Simulation summary

Crystal  Case  Functional  Remark  Partial charge of the reacting W atom at the transition state from Bader analysis [e]  Partial charge of the reacting S atom at the transition state from Bader analysis [e]  Partial charge of the reacting Ru atom at the transition state from Bader analysis [e]
bare (110) face of tungsten  reaction [S]* + Ru(EtCp)2 → EtCp* + [S]Ru(EtCp)* (Ru(EtCp)2 = bis(ethylcyclopentadienyl)ruthenium) at a full inhibitor layer of butanethiol (bound by BuSH → C4H9* + S* + ½ H2; 2.7 per nm²), in-plane cell area 1.48 nm²  r2SCAN+rVV10  an unconfirmed saddle  0.11  -0.93  0.64